First-principles data

* clean (1̄11) face of HfO₂ in the monoclinic phase, C atom (in CH3Cl2Si; bonded to 3 H and Si) of reacted SiMeCl3 (split into CH3Cl2Si (on Hf and O) and Cl (on Hf)), coverage 0.76 per nm²: r²SCAN+rVV10 (remark: other products may be lower) bonded C–H distance 1.09 Å, bonded C–Si distance 1.83 Å, Δz above the uppermost heavy atom of the adsorbate-free surface 3.0 Å
* clean Ru(0001), C atom (bonded to H and 2 C, and to Ru of the surface; one of 4 alike) of intact adsorbed HfCp2Cl2, coverage 0.99 per nm²: r²SCAN+rVV10 (remark: partly dissociated, with a bond stretched by over 18%) bonded C–H distance 1.08 Å, d_min(C–C) 1.43 Å, maximum C–C bond length 1.45 Å, interatomic distance of the C-Ru bond (adsorbate to substrate) 2.18 Å, Δz above the uppermost heavy atom of the adsorbate-free surface 2.2 Å